Calculated properties

Crystal; Space group; Theory; Formation energy from the elements [eV/atom]
CsRbLi2HfSe4; P2; vdW-DF2; -1.5
AlNbO4 (aluminum orthoniobate); P2/c; OFR2; -2.9
yttrium aluminum nitride (Y3AlN); Pm-3m; DFT (LDA); -1.1
KSnClI2; P21/m; r2SCAN+rVV10; -1.4